[r²SCAN+rVV10] Ru (0001), bare, reaction [C5H6O2]H* + Hf(OtBu)4 → [C5H6O2]Hf(OtBu)3* + tBuOH (Hf(OtBu)4 = tetrakis(tert-butoxo)hafnium) at a full inhibitor layer of acetylacetone (enol) (bound by Hacac → C5H7O2* + ½ H2; 2.5 per nm²), 1.57 nm² of surface per supercell: q_B(reacting H, TS) from Bader charge analysis = 0.64 e, q_B(reacting Hf, TS) from Bader charge analysis = 2.66 e